L10 PtMn; HISS; net magnetic moment: 0.00 μB/atom
Co2Pt3Ni3 (space group Cm, #8); r2SCAN meta-GGA; net magnetic moment: 0.87 μB/atom
C12H10CuN12 (space group P-1, #2), (001) biaxial strain, ε = +1.5%; r2SCAN+D4; net magnetic moment: 0.03 μB/atom
iron monoaluminide (space group Pm-3m, #221), +1.5% shear deformation between [001] and [110]; MN15-L; net magnetic moment: 1.10 μB/atom